Computed values

[ωB97M-V//r²SCAN+rVV10 with a CCSD(T) cluster correction] Si0.5Ge0.5(100): OH on each dimer Si, H on each dimer Ge, on alternate sides of the row, etch step (*Ge)(*GeH)(*Si)Si(OH) + HF(g) + HF(g) → (*Ge)(*GeH)(*Si)SiF + HF(g) + H2O(g) (HF replacing OH, with a second HF as the proton's relay), initial bond lengths at one Si site: Si–O 1.66 Å, Si–Si 2.37 Å, Si–Ge 2.39 and 2.46 Å, cell area 1.22 nm² (remark: not checked against measurements; one random arrangement of the alloy): total co-adsorption energy of the two molecules in the initial state, negative for binding = -0.99 eV, ΔE (separated reactants → separated products) = -0.38 eV, E(adsorbed products) − E(separated reactants) = -1.18 eV, desorption energy of the two gaseous products together = 0.80 eV
[r²SCAN+rVV10] α-cristobalite SiO2(101) with 4.9 single silanols per nm², reaction O-H* + BCl3 + NH3 → O-BCl2* + NH3·HCl (first ligand exchange), 1.63 nm² cell (remark: not checked against measurements): energy of co-adsorbing both molecules before reaction, negative if bound = -1.40 eV, energy change on going from infinitely separated reactants to surface-bound products, before any desorb = -2.36 eV